Formula & Symmetry & Theory & Magnetic moment per atom [Bohr magnetons per atom] \\
\hline
YInO3 & No. 194 & r2SCAN+rVV10 & 0.00 \\
AuGaO2 & No. 166 & DFT (r2SCAN) & 0.00 \\
CaCr4C4 & No. 87 & DFT (r2SCAN) & 0.33 \\
SrBe3O4 & No. 190 & DFT (r2SCAN) & 0.00 \\